Calculated properties

1. triclinic C16H16Cl4N2O6U (space group P-1): r2SCAN+rVV10 shear modulus 7.0 GPa, Young's modulus 18.6 GPa, Poisson ratio 0.32, density 2.24 g/cm³, hydrostatic bulk modulus 13.5 GPa, universal anisotropy index 7.9
2. monoclinic C8H8Cl2O6 (space group P2_1/c): r2SCAN+rVV10 mean electron mass 5.00 m_e
3. rhombohedral Sc2GaVO6 (space group R3): HSE06 computed band gap 3.1 eV
4. MgNiF5 (space group P21/c): r2SCAN+U electron mass (at 3° from a) 5.5 m_e, electron mass (along b) 14 m_e
5. monoclinic Sr8RhGa2 (space group C2/m): r²SCAN net moment 0.0 μB/atom
6. orthorhombic Pd3ScO6 (space group Cmmm): r²SCAN plasma frequency 1.86 eV, rms Fermi velocity 2.33 ×10⁵ m/s, resistivity times mean free path 40.9 ×10⁻¹⁶ Ω m², lowest plasma frequency 0.98 eV, highest plasma frequency 2.69 eV, resistivity times mean free path along best axis 23.1 ×10⁻¹⁶ Ω m²
7. triclinic C22H16CoN14S2 (space group P-1): r2SCAN+rVV10 electron density of states mass 7.8 m_e, effective density of conduction states at 300 K 5.5e+20 per cm³, distance to the next conduction band of its spin 0.70 eV, distance to the conduction bottom of the other spin 0.73 eV, hole mass 30 m_e, hole density of states mass 7.5 m_e
8. Sr2MnUO6 (space group P21/c): r2SCAN+U shear modulus 49.7 GPa, Young's modulus 131 GPa, Poisson ratio 0.32, density 6.57 g/cm³, hydrostatic bulk modulus 119 GPa, universal anisotropy index 0.11; vs observed: density 6.6 g/cm³ (distorted perovskite, from lattice constant, X-ray)
9. tetragonal BaMg2Sb2 (space group I4/mmm): r2SCAN+rVV10 bulk over shear modulus 2.02, longitudinal sound speed 3.68 km/s, transverse sound speed 2.01 km/s, mean sound speed 2.24 km/s, Debye temperature 213 K, minimum lattice thermal conductivity 0.44 W/(m K)
10. Gd4ReBr4 (space group P4/ncc): r2SCAN+rVV10 electron mass (in the ab plane) 14 m_e, electron mass (along c) 0.59 m_e
11. orthorhombic Mo2NiPt (space group Pmm2): r²SCAN site moments (Ni) 0.25 μB
12. Y2Hf2O5Se2 (space group I4/mmm): r²SCAN nearest neighbours (Hf–O) 1.94 Å, nearest neighbours (Y–O) 2.49 Å, nearest neighbours (Y–Se) 2.96 Å
13. orthorhombic Sr4CrN4 (space group Pnma): r2SCAN+SOC r2SCAN gap with the coupling 1.26 eV
14. AgHgCl4 (space group P21/c): r2SCAN+rVV10 volume 25 Å³/atom
15. A15 Ti3Pt: r²SCAN states at Fermi level with spin-orbit coupling 0.72 per eV per atom, cohesive energy with spin-orbit coupling 5.47 eV/atom
16. La4Mg (space group I4/m): r²SCAN reflectance (450 nm) 69 %, reflectance (550 nm) 73 %, reflectance (633 nm) 74 %, reflectance (650 nm) 74 %
17. tetragonal MnFeIr2 (space group P4/mmm): r²SCAN interband ε2 (0.5 eV) 31, interband ε2 (0.75 eV) 33, interband ε2 (1 eV) 41, interband ε2 (1.25 eV) 41, interband ε2 (1.5 eV) 42, interband ε2 (2 eV) 50
18. monoclinic SrNb4O8 (space group Cm): r²SCAN energy of formation -2.9 eV/atom
19. Ag2PdIrF8 (space group P-1): r²SCAN elastic constant (C44) 11.0 GPa, elastic constant (C55) 8.7 GPa, elastic constant (C66) 22.6 GPa, elastic constant (C14) 1.3 GPa, elastic constant (C15) -2.3 GPa, elastic constant (C16) -1.9 GPa
20. hexagonal Y2Al (space group P6_3/mmc): r²SCAN colour CIELAB (L*) 73, colour CIELAB (a*) 4, colour CIELAB (b*) 2, colour CIELAB (C*) 5
21. orthorhombic BaIr2Zn3 (space group Cmcm): r²SCAN reflectance (450 nm) 46 %, reflectance (550 nm) 52 %, reflectance (633 nm) 55 %, reflectance (650 nm) 57 %
22. monoclinic LaMnN3 (space group C2/m): r²SCAN quadrupole coupling size (Mn) 9.87 MHz, highest NQR line (Mn) 2.94 MHz
23. monoclinic Ag3SiF7 (space group Cm): HSE06 computed band gap 3.1 eV
24. hexagonal TmMn6Ge6 (space group P6/mmm): r²SCAN resistivity times mean free path along worst axis 94.0 ×10⁻¹⁶ Ω m²